Computed values

Co2 Ge2 Ni1 (#127), at p = 5 GPa / DFT (PBEsol) / electronic DOS in a window of about ±0.2 eV centered on the Fermi energy 0.678 states/eV per atom
Fe1 Ge1 Mn1 (#59), +0.8% equibiaxial strain in (001) / optB88-vdW / magnetic moment 1.60 μB per atom
Hf1 S2 Se2 Ta1, two-dimensional (2D) nanosheet, biaxial in-plane strain ε = +1.2% / DFT (PBEsol) / electron work function 5.04 eV
F6 Pt1 Sr1 (#225), +1.5% equibiaxial strain in (001) / hybrid DFT (HSE06) (remark: doubtful) / effective mass of electrons 1.59 m0
Ca2LaTaO6 (R-3) / HSE06+BSE (remark: doubtful) / Eb (lowest direct exciton) 1.105 eV / excitation energy of the lowest-lying bright excitonic state 4.792 eV / refractive index at λ = 589 nm from the Bethe–Salpeter equation 2.063
Cu1 Pt2 Zr1 (#139) / DFT (r2SCAN) / mass density 14.42 g/cm^3 / ⟨dNN⟩ 2.799 Å / unit-cell parameter a 4.006 Å / unit cell dimension c 7.821 Å / mean Pt-site bond distance (CN = 12) 2.810 Å
N3 Nb1 Ta1 V1 (#156) / r²SCAN-L / electronic DOS in a window of about ±0.2 eV centered on the Fermi energy 0.087 states/eV per atom
YGeTaO6 (P312), -1% biaxial strain in the (0001) plane / DFT (r2SCAN) / average volume per atom 12.1 Å3/atom